{"formula": "diamond cubic Si", "case": "interstitial Sc (Sc_i), charge +1, spin 1, about C3v symmetry, nucleus: Si with 4 Si at 2.32 to 2.35 Å, 4.83 Å from the atom with the most spin, mean of 3 alike", "xc": "PBEsol on HSE06 geometries", "remark": "the ground state is unsure", "N↑ − N↓ in the atom's Voronoi cell [electrons]": 0.009}
{"formula": "zinc-blende SiC", "case": "B replacing C (BC), 3C polytype, charge 0, spin 1/2, about C1 symmetry, nucleus: Si with 3 C at 1.89 to 1.90 Å and 1 B at 1.92 Å, 1.92 Å from the atom with the most spin", "xc": "HSE06", "N↑ − N↓ in the atom's Voronoi cell [electrons]": 0.003, "spin-up minus spin-down s occupation in the atom's PAW sphere [electrons]": -0.002, "p-orbital spin population in the atom's PAW sphere [electrons]": -0.005, "d-projected spin magnetization within the atom's PAW sphere [electrons]": 0.006}
{"formula": "quartz (SiO2)", "sg": "P3_221, trigonal", "case": "Cr replacing Si (CrSi), charge -1, spin 3/2, about C2 symmetry, nucleus: Si with 4 O at 1.57 to 1.63 Å, 3.2 Å from the atom with the most spin, mean of 2 alike", "xc": "PBEsol on HSE06 geometries", "N↑ − N↓ in the atom's Voronoi cell [electrons]": 0.011}
{"formula": "Si2N2O", "sg": "Cmc2_1, orthorhombic", "case": "N vacancy (VN), charge 0, spin 1/2, about C1 symmetry, nucleus: Si with 1 O at 1.65 Å and 2 N at 1.77 Å, 2.77 Å from the atom with the most spin", "xc": "HSE06", "remark": "a lower, rearranged state exists; the state is in doubt", "N↑ − N↓ in the atom's Voronoi cell [electrons]": 0.113, "spin-up minus spin-down s occupation in the atom's PAW sphere [electrons]": -0.006, "p-orbital spin population in the atom's PAW sphere [electrons]": 0.009, "d-projected spin magnetization within the atom's PAW sphere [electrons]": 0.026}